DFT results

formula & space group & method & energy of mixing from KNaCd2Bi2 and KNaCd2As2 in the P4mm structure [meV/atom] \\
\hline
KNaCd2BiAs & Imm2 & HISS+SOC & 17.97 \\